[hybrid DFT (HSE06)] BiScSb2Se2Te4 in Pm: calculated band gap = 1.19 eV
[DFT (r2SCAN)] ordered Ga0.5Al0.5As in P3m1, Zn on the Al site (site 3 of 3), sublattice concentration 1/9: lattice parameter a = 3.991 angstrom, cell parameter along the c axis = 19.81 angstrom, mean distance between the dopant and its 4 nearest neighbours = 2.448 angstrom, per-atom volume change ΔV/V0 = -0.180 %
[vdW-DF-cx] vulcanite (CuTe): density of states within about 0.2 eV of the Fermi energy = 0.364 states/eV per atom, mean Fermi velocity ⟨vF⟩ = 6.812 10⁵ m/s
[DFT-PBE] Ti8C3N in C222: density of states within about 0.4 eV of the Fermi energy = 0.667 states/eV per atom
[HSE06@PBE] C (110) in Fd-3m, film thickness: 6.3 Å, termination: H: calculated band gap = 3.03 eV [experiment: bulk C (diamond, Fd-3m): band gap 5.5 eV (300 K)]
[r2SCAN+rVV10] SnHfGeSiO8 in Pm (remark: doubtful: it includes the strain energy of another functional's geometry): E_f = -2.61 eV/atom
[r2SCAN+rVV10] SrBiS2F in P4/nmm, 2D slab, 1 layer thick: CBM depth below vacuum = 4.19 eV
[DFT (r2SCAN)] TiNbLi2 in P4/mmm (remark: doubtful: the cell and its end members may not have kept one structure): NbLi–TiLi mixing energy (Pm-3m endmembers as reference) = 14.20 meV per atom